Simulation summary

According to r²SCAN, an O atom (bonded to 1 In and 2 Zn; 2.63 Å from the defect) at interstitial H (charge -1; as H on metal; nearest metals Ga at 1.7 Å, Zn at 1.8 Å, Zn at 2.1 Å, Zn at 3.3 Å and Ga at 3.7 Å) in a-InGaZnO4 at a low density of 5.53 g/cm³ (remark: such values missed their lab check; a learned potential made the glass; usually not the lowest form at this charge; includes a lasting rearrangement of the glass) has a ¹⁷O quadrupole coupling constant (C_Q) of 4.22 MHz and a η_Q of 0.78.